{"compound": "Cr4Te3Se5", "space_group": "R3", "method": "HSE06", "calculated band-gap energy [eV]": 0.00}
{"compound": "BiInSe", "space_group": "P2₁/m", "method": "r²SCAN+rVV10", "directionally averaged hole effective mass (harmonic mean) [m_0]": 0.425}
{"compound": "BiCdCl₆In", "space_group": "P312", "method": "HSE06", "remark": "without LO-TO splitting", "highest Γ-point phonon frequency [1/cm]": 247}
{"compound": "BaCaTiSnO6", "space_group": "F-43m", "method": "r2SCAN", "heat of formation [eV per atom]": -2.88}
{"compound": "Ag₂LiNbS₂Se₂", "space_group": "P2", "method": "PET-OMat-S (machine-learned potential)", "bulk modulus B [GPa]": 18}
{"compound": "Sb₂ScV₂Zr", "space_group": "I4mm", "method": "r2SCAN", "length of lattice vector a [Å]": 3.979, "lattice parameter c [Å]": 14.73, "mass density [g/cm³]": 6.858, "average nearest-neighbor distance [Å]": 2.799}
{"compound": "HfPtS₂Se₂", "space_group": "C2/m", "method": "optB88-vdW", "remark": "doubtful: the gap is so narrow that the bands may be crossed or inverted", "calculated band-gap energy [eV]": 0.10}
{"compound": "Hf3TiP4", "space_group": "P3m1", "method": "HSE06", "remark": "without LO-TO splitting", "highest Γ-point phonon frequency [1/cm]": 402}